First-principles data

Cs3Cd2SnF9 (space group P-3m1, trigonal) | r2SCAN | Cd–F nearest-neighbor distance 2.23 angstrom | Sn–F nearest-neighbor distance 2.36 angstrom | Cs–F nearest-neighbor distance 3.20 angstrom
La3YSc3Se8 (space group R-3m) | r²SCAN+rVV10 | Sc–Se nearest-neighbor distance 2.74 angstrom | Y–Se nearest-neighbor distance 2.88 angstrom | La–Se nearest-neighbor distance 3.01 angstrom
Ba2Au7Sn (space group P-4m2, tetragonal) | r2SCAN | nearest-neighbour Au–Au distance 2.69 angstrom | Au–Sn nearest-neighbor distance 2.81 angstrom | Ba–Au nearest-neighbor distance 3.43 angstrom
AgZnInF6 (space group P-31c, trigonal) | r2SCAN | Zn–F nearest-neighbor distance 2.04 angstrom | In–F nearest-neighbor distance 2.09 angstrom | Ag–F nearest-neighbor distance 2.47 angstrom
LiCuPaTe3 (space group Cmcm) | r²SCAN+rVV10 | Cu–Te nearest-neighbor distance 2.61 angstrom | Li–Te nearest-neighbor distance 2.89 angstrom | Pa–Te nearest-neighbor distance 3.06 angstrom
BaRuSn4 (space group I4/mcm, tetragonal) | r2SCAN | Ru–Sn nearest-neighbor distance 2.81 angstrom | Ba–Sn nearest-neighbor distance 3.61 angstrom
YIr4Si2 (space group P42/mnm) | r2SCAN | Ir–Si nearest-neighbor distance 2.42 angstrom | Y–Si nearest-neighbor distance 2.91 angstrom
SrCo6S8 (space group R-3) | r2SCAN | Co–S nearest-neighbor distance 2.17 angstrom | Sr–S nearest-neighbor distance 2.85 angstrom
CsErTa6Cl18 (space group P-31c, trigonal) | r²SCAN+rVV10 | Ta–Cl nearest-neighbor distance 2.45 angstrom | Er–Cl nearest-neighbor distance 2.63 angstrom | Cs–Cl nearest-neighbor distance 3.75 angstrom
ZnCrO3 (space group C2/c, monoclinic) | r²SCAN+U | Cr–O nearest-neighbor distance 1.79 angstrom | Zn–O nearest-neighbor distance 1.93 angstrom
Ni2PtIn (space group I4/mmm) | r2SCAN | Ni–In nearest-neighbor distance 2.65 angstrom | Ni–Pt nearest-neighbor distance 2.65 angstrom
La3MgO (space group Imm2) | r²SCAN+rVV10 | La–O nearest-neighbor distance 2.34 angstrom | La–Mg nearest-neighbor distance 3.36 angstrom
Cs4AsF (space group C2/c, monoclinic) | r²SCAN+rVV10 | Cs–F nearest-neighbor distance 2.99 angstrom | Cs–As nearest-neighbor distance 3.49 angstrom
Th2Pt4BeSi3 (space group P-4m2) | r2SCAN | Pt–Si nearest-neighbor distance 2.41 angstrom | Pt–Be nearest-neighbor distance 2.42 angstrom | Th–Be nearest-neighbor distance 3.20 angstrom
ordered Hf1.5Zr0.5Al (space group Fmm2, orthorhombic) | r2SCAN | nearest-neighbour Al–Al distance 2.64 angstrom | Hf–Al nearest-neighbor distance 2.90 angstrom | Hf–Zr nearest-neighbor distance 2.90 angstrom
Bi-2212 (Bi-2212) (space group I4/mmm, tetragonal) | r²SCAN+rVV10 | Cu–O nearest-neighbor distance 1.85 angstrom | Bi–O nearest-neighbor distance 2.03 angstrom | Ca–O nearest-neighbor distance 2.43 angstrom | Sr–O nearest-neighbor distance 2.59 angstrom